{"formula": "thermal ALD of TiSi2 on the Si-terminated (021) surface of C49-phase TiSi2 (axes a < c < b), Ti(N(CH3)2)4 then Si2H6", "case": "doses: 10 Pa for 2 s then 100 Pa for 10 s, with 5 s purges", "xc": "a mean-field microkinetic model on optB88-vdW//rev-vdW-DF2 (worse than guessing on published processes)", "remark": "this model missed its lab check; the model has no sink for the precursor's carbon, so any that stays limits growth; no growth of TiSi2, with solid Si3N4 favoured; that may be false, as this functional puts deposition too far uphill", "net GPC (Si, 400 °C) [atoms/nm²]": 0.00}